First-principles data

At the DFT (PBE) level, Ba2MgCd3Sb4 (P3m1) shows a mass density of 5.62 g/cm^3, an E_compound − E_competing phases of -2 meV atom⁻¹, a cohesion energy of 2.45 eV atom⁻¹ and a density of states at the Fermi energy of 0.013 per eV per atom.
According to hybrid DFT (HSE06), monoclinic Lu2AgF7 (C2/m) has a calculated E_g (direct) of 5.53 eV, a mass density of 7.83 g/cm^3 and an E_compound − E_competing phases of 72 meV atom⁻¹.
At the r2SCAN+rVV10 level, tetragonal TlPO3 (P-42_1c) shows a mass density of 6.06 g/cm^3, an E_compound − E_competing phases of -98 meV atom⁻¹ and a cohesion energy of 4.90 eV atom⁻¹.
According to mBJ, orthorhombic SrCaSn (Pnma) has a calculated difference between the lowest direct gap and the fundamental band gap in mBJ of 0.00 eV.
According to DFT (PBE), monoclinic Na3AuP2 (C2/c) (no spin) has a calculated band-gap energy of 0.4 eV.
At the DFT (PBE) level, Fe3Co3Ga2 (Im-3m) shows a mean atomic volume of 12 Å³ per atom.
According to DFT (r2SCAN), tetragonal InAlSiS4 (I-4) has a formation energy per atom of -0.9 eV atom⁻¹.
According to hybrid DFT (HSE06), monoclinic PaTaO5 (C2/c) has a calculated E_g (direct) of 4.42 eV.
At the an optimally tuned hybrid (PBE-based) level, cubic Cs2Se (Fm-3m) shows a SR exact-exchange weight from optimal tuning of 37.9 % and a spatial spread of the Wannier orbital on which the hybrid functional is tuned of 3.15 Å².
According to r2SCAN+rVV10, monoclinic CsSnVSe4 (P2_1) has a mean atomic volume of 32 Å³ per atom.
According to DFT (r2SCAN), La4ZrSb5 (I4/m) has a mean atomic volume of 33 Å³ per atom.
At the DFT (r2SCAN) level, cubic Pa6Rh16Si7 (Fm-3m) shows a mean atomic volume of 16 Å³ per atom.